DFT results

Q: What does vdW-DF-cx give for Sc9ZrAl2 [No. 123]?
A: The N(E) within ~0.4 eV of EF is 1.342 states/eV per atom.

Q: What does r2SCAN give for BaIn3Bi2 [No. 12]?
A: The N(E) within ~0.4 eV of EF is 0.370 states/eV per atom, the Voigt–Reuss–Hill shear modulus is 10.65 GPa, the polycrystalline Young's modulus (Hill) is 28.20 GPa, the isotropic Poisson ratio (VRH) is 0.324, the polycrystalline longitudinal sound velocity is 2.344 km s⁻¹ and the transverse wave speed cT in a polycrystalline solid is 1.195 km s⁻¹.

Q: What does r²SCAN+rVV10 give for Zn substituting for Ag in Co3Ag [P-6m2] (1 in 9) (remark: doubtful: the cells may differ in a second way, such as a distortion that only some of them made, so their differences needn't come from the stated change)?
A: The N(E) within ~0.4 eV of EF is 0.753 states/eV per atom, the total spin moment ms of the cell is 50.18 Bohr magnetons and the max. atomic spin moment ms is 2.050 Bohr magnetons.

Task: estimate the SevenNet-0+D3(BJ) (machine-learned potential) result for the S(F) defect (3-fold site) in KCd2F5 [No. 71] (1 in 20).
Answer: substitutional energy 3.9 eV

Q: What does r2SCAN give for Ti5GeSi2 [No. 69]?
A: The unit-cell edge length a is 9.289 Å, the cell length b is 9.289 Å and the length of lattice vector c is 11.49 Å.

Q: What does LDA give for the (010) surface of ZrCoSi [P21/m] (7.5 Å film) (remark: doubtful: it includes the strain energy of another functional's geometry)?
A: The surface formation energy is 2.7 J/m2.

Task: estimate the r2SCAN result for MgYAg2 [No. 123].
Answer: unit-cell edge length a 3.476 Å, length of lattice vector c 6.986 Å, density 6.471 g/cm^3, mean nearest-neighbour distance 2.968 Å and mean bond length at the Ag site for 14-fold coordination 3.217 Å

Task: estimate the rVV10 result for the Ga(Ge) defect in PdGeSe4 [No. 2] (1 in 6).
Answer: unit-cell edge length a 3.737 Å, cell length b 6.021 Å, length of lattice vector c 6.467 Å, average nearest-neighbor distance at the 6-coordinate dopant site 2.635 Å and change in average atomic volume -0.323 %

Task: estimate the HSE06 result for the Hf(V) defect in CsCl-type VRu (1 in 16).
Answer: N(E) within ~0.4 eV of EF 1.065 states/eV per atom

Task: estimate the r²SCAN+SOC result for the Pt(Pd) defect (next to 3 Ga, 4 Pd, 3 Sc and 1 Zr) in ScZrPd4Ga2 [No. 187] (1 in 16) (remark: doubtful: it includes the strain energy of another functional's geometry).
Answer: substitutional energy -0.6 eV

Q: What does r2SCAN give for the (100) surface of Ca8RhAg2 [C2/m] (8.7 Å film)?
A: The calculated band gap is 0.0 eV.

Task: estimate the HSE06 result for V4SnC2Se [No. 187] (remark: doubtful: it includes the strain energy of another functional's geometry).
Answer: E_form -0.5 eV atom⁻¹

Q: What does r²SCAN+rVV10 give for Co2Cu5 (100) [No. 12] (8.2 Å film)?
A: The magnetic moment per atom is 0.5 μB/atom.

Q: What does r2SCAN give for CsZnAgS2 [No. 67]?
A: The onset of the high-absorption region (α ≥ 10/μm) is 3.491 eV, the R(589 nm) is 16.63 %, the optical constant n at 589 nm is 2.377, the optical extinction coefficient at a wavelength of 589 nm is 0.000, the optical constant n at 193 nm is 1.943 and the optical extinction coefficient at a wavelength of 193 nm is 1.436.

Q: What does HSE06 give for In2GeSTe2 [P3m1] (remark: doubtful: it includes the strain energy of another functional's geometry)?
A: The E_form is -0.2 eV atom⁻¹.

Q: What does rVV10 give for a free-standing 2D crystal of MnPt2Se6 [No. 12] (1 layer)?
A: The max. atomic spin moment ms is 3.038 Bohr magnetons.

Q: What does mTASK give for Ag4Al5 [No. 2]?
A: The N(E) within ~0.2 eV of EF is 0.259 states/eV per atom.

Task: estimate the r2SCAN result for the Se(Pb)^0 defect (next to 2 S and 4 Te) in Pb5SSe2Te2 [No. 71] (30-atom cell, from the pure elements) (remark: doubtful: a reported test of magnetic order or of stability may not show what is said of it).
Answer: E_f 1.8 eV

Task: estimate the AM05 result for CaRuPb2O6 [P21/c] (remark: doubtful: it includes the strain energy of another functional's geometry).
Answer: E_form -1.5 eV atom⁻¹

Task: estimate the r²SCAN+SOC result for a neutral Si interstitial in WTi2SiC4 [Pm] (32-atom cell).
Answer: N(E) within ~0.4 eV of EF 0.340 states/eV per atom

Task: estimate the r2SCAN result for Zn17BS18 [No. 160].
Answer: unit-cell edge length a 11.37 Å and length of lattice vector c 18.51 Å

Q: What does HSE06 give for a neutral Mg vacancy (site 1 of 3) in Mg5Ag6Al [C2/m] (24-atom cell)?
A: The N(E) within ~0.4 eV of EF is 0.235 states/eV per atom.

Q: What does MS-B86bl give for Al substituting for In in PdNi4In [F-43m] (1 in 4)?
A: The N(E) within ~0.4 eV of EF is 1.040 states/eV per atom.

Task: estimate the HSE06 result for a film, in (110) orientation, of Ru2AuAl3 (about 11 Å thick (on the ordered crystal's own axes), with In for the outermost Al).
Answer: N(E) within ~0.2 eV of EF 0.272 states/eV per atom